{"formula": "an O vacancy near the interface of SiO2 on Si3N4", "case": "0.4 Å into the amorphous Si3N4 from interface 2, at a site bonded to 2 Si", "xc": "HSE06 hybrid DFT", "remark": "one site in one model; a metastable level; the glass itself may hold the carrier; this method missed its lab check", "vertical charge transition level above the VBM of amorphous Si3N4 (charge +1 → 0) [eV]": 2.04, "E_relax after vertical transition (+1 → 0) [eV]": 1.97, "total mass-weighted displacement, +1/0 [amu^½ Å]": 4.3}